PET-OMAD-S+D3(BJ) (machine-learned potential) predicts that Au2ZnSiS4 (Pmn21) (biaxially strained by -1.2% in the (001) plane) (remark: without LO-TO splitting) has a top optical phonon of 538 cm⁻¹.